Simulation summary

compound	space group	case	functional	remark	result
Pt2GeSi	-	slab cut parallel to the (100) plane, t_film ≈ 7 Å, surface ∥ parent {110}_tet, Sn replacing the outermost Ge	PBEsol	-	average nearest-neighbor distance 2.466 Å; geometric thickness (center to center of the outermost atoms) 6.262 Å; dNN between a substituted site and the rest of the film 2.567 Å
Ge4S2SeTe	Cm	sheet, 2 layers	rev-vdW-DF2	-	average nearest-neighbor distance 2.515 Å; geometric thickness (center to center of the outermost atoms) 19.22 Å; average interlayer spacing 10.94 Å
ilmenite-type LiNbO3	R-3	(11-20) surface, 10.4 Å film	PBEsol	-	average nearest-neighbor distance 1.893 Å; height difference between the highest and lowest nuclei in the film 10.74 Å; shortest interatomic distance 1.777 Å
ZnCl2	Pna21	(010) surface, 7.8 Å film	PBEsol	-	average nearest-neighbor distance 2.201 Å; height difference between the highest and lowest nuclei in the film 6.363 Å; shortest interatomic distance 2.099 Å
(001) rock-salt cesium chloride surface	No. 225	10.4 Å thin film	PBEsol	-	average nearest-neighbor distance 3.419 Å; height difference between the highest and lowest nuclei in the film 6.841 Å; shortest interatomic distance 3.418 Å
(0001) Ti3Pb surface	No. 194	7.1 Å thin film	r²SCAN	-	average nearest-neighbor distance 2.887 Å; height difference between the highest and lowest nuclei in the film 5.487 Å; shortest interatomic distance 2.858 Å
(100) WMo surface	No. 12	8.9 Å thin film	r²SCAN	-	average nearest-neighbor distance 2.667 Å; height difference between the highest and lowest nuclei in the film 6.585 Å; shortest interatomic distance 2.655 Å
(11-20) FeCo surface	No. 187	7.3 Å thin film	PBEsol	doubtful	average nearest-neighbor distance 2.313 Å; height difference between the highest and lowest nuclei in the film 5.881 Å; shortest interatomic distance 2.290 Å
(11-20) ScAgS2 surface	No. 160	7.4 Å thin film	PBEsol	-	average nearest-neighbor distance 2.430 Å; height difference between the highest and lowest nuclei in the film 5.939 Å; shortest interatomic distance 2.408 Å
(11-20) alpha-tantalum hemicarbide surface	No. 164	7.7 Å thin film	PBEsol	-	average nearest-neighbor distance 2.120 Å; height difference between the highest and lowest nuclei in the film 6.081 Å; shortest interatomic distance 2.093 Å
(11-20) LuScPt2Bi2 surface	No. 160	9.3 Å thin film	PBE	-	average nearest-neighbor distance 2.759 Å; height difference between the highest and lowest nuclei in the film 7.595 Å; shortest interatomic distance 2.591 Å
(100) Co2CSe surface	No. 31	5.6 Å thin film	PBE	-	average nearest-neighbor distance 1.887 Å; height difference between the highest and lowest nuclei in the film 5.540 Å; shortest interatomic distance 1.483 Å
Hf2ZrCN2	Imm2	(010) surface, 9.2 Å film	PBE	-	average nearest-neighbor distance 2.197 Å; height difference between the highest and lowest nuclei in the film 6.982 Å; shortest interatomic distance 2.101 Å
LaY2	P-6m2	(11-20) surface, 3.6 Å film	PBEsol	-	average nearest-neighbor distance 3.393 Å; height difference between the highest and lowest nuclei in the film 1.913 Å; shortest interatomic distance 3.358 Å
(0001) trigonal tellurium surface	No. 152	4.0 Å thin film	PBEsol	-	average nearest-neighbor distance 2.590 Å; height difference between the highest and lowest nuclei in the film 1.570 Å; shortest interatomic distance 2.590 Å
(100) LaSiGeTaO8 surface	No. 119	10.4 Å thin film	r²SCAN	-	average nearest-neighbor distance 1.774 Å; height difference between the highest and lowest nuclei in the film 9.302 Å; shortest interatomic distance 1.624 Å
(100) Si3C2Ge surface	No. 5	9.9 Å thin film	PBEsol	-	average nearest-neighbor distance 1.953 Å; height difference between the highest and lowest nuclei in the film 9.665 Å; shortest interatomic distance 1.791 Å
(11-20) LiRh surface	No. 187	3.9 Å thin film	PBEsol	-	average nearest-neighbor distance 2.556 Å; height difference between the highest and lowest nuclei in the film 3.080 Å; shortest interatomic distance 2.400 Å
cerium tritelluride	No. 63	2D slab, thickness 1 layer	PBE+D3(BJ)	-	average nearest-neighbor distance 3.152 Å; geometric thickness (center to center of the outermost atoms) 9.056 Å; a-axis length 4.367 Å
ZrSeTe	No. 156	2D slab, number of layers: 4	PBE+D3(BJ)	-	average nearest-neighbor distance 2.747 Å; geometric thickness (center to center of the outermost atoms) 22.46 Å; average interlayer spacing 6.343 Å
IrCoSi2	P21	(001) surface, 9.2 Å film	PBEsol	-	average nearest-neighbor distance 2.339 Å; height difference between the highest and lowest nuclei in the film 7.491 Å; shortest interatomic distance 2.282 Å
LiHg3	-	slab cut parallel to the (0001) plane, thickness of about 7 Å, with substitution of the outermost Hg by Zn	PBEsol	-	average nearest-neighbor distance 2.773 Å; geometric thickness (center to center of the outermost atoms) 4.510 Å; dNN between a substituted site and the rest of the film 2.729 Å
(010) MgZnO2 surface	No. 65	3.9 Å thin film	PBE	-	average nearest-neighbor distance 1.929 Å; height difference between the highest and lowest nuclei in the film 2.784 Å; shortest interatomic distance 1.922 Å
(010) orthorhombic platinum monogermanide surface	-	3.7 Å thin film	PBEsol	-	average nearest-neighbor distance 2.532 Å; height difference between the highest and lowest nuclei in the film 2.851 Å; shortest interatomic distance 2.532 Å